First-principles data

HSE06 predicts that W2Ti2S3Te5 [P3m1] has a density of electronic states g(E) within roughly 0.4 eV on either side of the Fermi level of 0.213 states/eV per atom. rev-vdW-DF2 gives MnO4 [P2/m] (spins alternating (010) planes) a density of electronic states g(E) within roughly 0.4 eV on either side of the Fermi level of 0.633 states/eV per atom, a highest spin magnetic moment among all atomic sites of 1.304 μB and an E − EFM (FM-initialized reference) of 3.58 meV per Mn atom. LDA gives Zn4N2Se [Cmcm] a density of electronic states g(E) within roughly 0.4 eV on either side of the Fermi level of 0.069 states/eV per atom. PBEsol predicts that Mo2TiCrN4 [Imma] has a density of electronic states g(E) within roughly 0.4 eV on either side of the Fermi level of 0.588 states/eV per atom, an electron spin polarization in an energy window around EF of 16.95 % and a highest spin magnetic moment among all atomic sites of 2.434 μB. r²SCAN+rVV10 gives NbW3S3Se5 [P3m1] (+2% biaxial strain in the (0001) plane) a density of electronic states g(E) within roughly 0.4 eV on either side of the Fermi level of 0.234 states/eV per atom. BEEF-vdW predicts that LaCuSb [P63/mmc] has a density of electronic states g(E) within roughly 0.4 eV on either side of the Fermi level of 0.244 states/eV per atom. r²SCAN+rVV10 predicts that V2O5 [I4/mmm] (on the lattice of Nb2O5) has a density of electronic states g(E) within roughly 0.4 eV on either side of the Fermi level of 0.225 states/eV per atom and a highest spin magnetic moment among all atomic sites of 0.523 μB. PBEsol gives Ti2V4MoWGe4 [Cm] (on the lattice of Ti2V4MoWSi4) a density of electronic states g(E) within roughly 0.4 eV on either side of the Fermi level of 0.682 states/eV per atom.